{"compound": "Ti2Ni-type PdMg2", "system": "crystal structure from r2SCAN", "method": "LAK + Boltzmann transport with a constant relaxation time", "remark": "the same calculation in r2SCAN missed its lab check on Hall coefficients for a constant mean free path", "ordinary low-field Hall coefficient RH at 295 K (negative for electrons) [×10⁻¹⁰ m³/C]": -1.78}
{"compound": "VP2", "space_group": "C2/m", "system": "r2SCAN structure, axes b < c < a", "method": "r2SCAN + Boltzmann transport with a constant mean free path", "remark": "this method missed its lab check; a component's sign depends on the scattering that is assumed; the bands' parts of the mean Hall coefficient nearly cancel, so unequal scattering could change even its sign", "ordinary Hall coefficient R0 in the weak-field limit at 295 K, averaged over directions (negative for electron-like carriers) [×10⁻¹⁰ m³/C]": -4.48}